compound, case, method, remark, result
(101) surface of α-cristobalite SiO2 at a coverage of 4.9 NH2 nm⁻², "reaction N-H* + HfCp(NMe2)3 → N-Hf(C5H5)(NMe2)2* + HNMe2 (HfCp(NMe2)3 = (cyclopentadienyl)tris(dimethylamido)hafnium), 1.63 nm² of surface per supercell", HSE06-D3(BJ)//r2SCAN+rVV10, "not checked against measurements; the slab has a lower form; the surface is metastable, as it has a lower form", "reaction energy (from the separated reactants to the adsorbed products) -0.93 eV; reaction energy (from the separated reactants to the separated products) -0.77 eV; reaction energy (from the separated reactants to the separated products, with the surface annealed) -0.90 eV; desorption energy of the gaseous product 0.15 eV"
amorphous HfO2 surface with an OH density of 6.7 nm⁻², "reaction SiMe2(nOct)(NMe2) → SiMe2(nOct)* + NMe2* (SiMe2(nOct)(NMe2) = (dimethylamino)dimethyl(octyl)silane), 2.39 nm² of surface per supercell", ωB97M-V//r2SCAN+rVV10, not checked against measurements; one patch of a glass that a learned potential made; other bonds change too, reaction energy (from the separated reactants to the adsorbed products) -1.22 eV
clean TiN (100) facet, "reaction AlHMe2 → C2H6Al* + H* (by C-H scission, on the surface's metal atoms; AlHMe2 = hydridodimethylaluminium) at a full inhibitor layer of butanethiol (bound by BuSH → C4H9S* + ½ H2; 5.6 per nm²), less one molecule per cell,, 1.78 nm² of surface per supercell", rev-vdW-DF2//r2SCAN+rVV10, "not checked against measurements; other bonds change too; the inhibitors move aside, over an unknown barrier; the reference layer relaxed to a lower form", reaction energy (from the separated reactants to the adsorbed products) 0.24 eV
bare Ru(0001) surface, "reaction C7H18NSi* + H2 → SiMe3(NEt2) + H* at a full inhibitor layer of (diethylamino)trimethylsilane (bound by SiMe3(NEt2) → SiC7H18N* + ½ H2; 1.9 per nm²), 1.57 nm² of surface per supercell", optB88-vdW//r2SCAN+rVV10, r2SCAN+rVV10 missed its lab check on layers' densities and losses, reaction energy (from the separated reactants to the adsorbed products) -0.47 eV